harmonic transition-state theory on RPBE//rev-vdW-DF2 gives Mo(C<sub>2</sub>H<sub>5</sub>)I<sub>3</sub>* dissociation to Mo(C<sub>2</sub>H<sub>4</sub>)I<sub>3</sub>* + H* at the (110) surface of molybdenum a log10 of the forward rate constant in s⁻¹ (200 °C) of 3.7, a log10 of the forward rate constant in s⁻¹ (300 °C) of 5.2, a log10 of the forward rate constant in s⁻¹ (400 °C) of 6.3 and a log10 of the backward rate constant in s⁻¹ (300 °C, per site at unit coverages) of 1.3. harmonic transition-state theory on optB88-vdW//rev-vdW-DF2 predicts that surface dissociation of HI* to H* + I* on Ru(0001) precovered by iodine (5.9 atoms nm⁻²) (A = 1.02 nm²) (remark: the same calculation in rev-vdW-DF2 missed its lab check on clean surfaces' barriers; the saddle is mainly another motion than the bond's breaking) has a log10 of the forward rate constant in s⁻¹ (200 °C) of 11.2, a log10 of the forward rate constant in s⁻¹ (300 °C) of 11.6, a log10 of the forward rate constant in s⁻¹ (400 °C) of 11.8 and a log10 of the backward rate constant in s⁻¹ (300 °C, per site at unit coverages) of 2.4. harmonic transition-state theory on optB88-vdW//rev-vdW-DF2 gives the Ir(111) surface reaction step IrCl(CO)<sub>3</sub>(s) + Zn(C<sub>2</sub>H<sub>5</sub>)(s) → Zn(C<sub>2</sub>H<sub>5</sub>)Cl(s) + Ir(CO)<sub>3</sub>(s), with (s) denoting an adsorbed surface species (remark: the same calculation in rev-vdW-DF2 missed its lab check on barriers; no saddle, and the path may rise further) a log10 of the forward rate constant in s⁻¹ (200 °C, per site at unit coverages) of 13.0, a log10 of the forward rate constant in s⁻¹ (300 °C, per site at unit coverages) of 13.1 and a log10 of the forward rate constant in s⁻¹ (400 °C, per site at unit coverages) of 13.1. harmonic transition-state theory on rev-vdW-DF2 predicts that cyclo[C(C)CCHCHCH](ads) → CCHCHCHCC(ads) on Rh(211) (remark: this method missed its lab check on barriers) has a log10 of the forward rate constant in s⁻¹ (200 °C) of 6.2, a log10 of the forward rate constant in s⁻¹ (300 °C) of 7.4, a log10 of the forward rate constant in s⁻¹ (400 °C) of 8.3 and a log10 of the backward rate constant in s⁻¹ (300 °C) of 3.3.